Simulation summary

| formula | space group | case | method | work function Φ [eV] |
|---|---|---|---|---|
| Zr2NiP2 | P63/mmc | (11-20) surface, 5.6 Å film | N12 | 3.75 |
| Mg4ZnGa | - | thin (110)-oriented layer, ca. 12 Å thick | WC | 3.36 |
| CuZn3Ga | Cmcm | (100) surface, 4.3 Å film | r²SCAN | 4.55 |
| La2Rh2Pd | P4/mbm | (100) surface, 11.0 Å film | HISS | 2.79 |